When (cyclopentadienyl)tris(dimethylamido)hafnium adsorbed on a full inhibitor layer of 1,2,4-triazole (bound by triazole + OH* → C2H2N3* + H2O; 3.4 per nm²), less one molecule per cell, on amorphous SiO2 with 4.1 OH per nm² (1.45 nm² cell) is calculated with ωB97M-V//r2SCAN+rVV10 (remark: not checked against measurements; one patch of a glass that a learned potential made; the slab has a lower form), the molecular E_ads, negative for exothermic adsorption is -1.04 eV.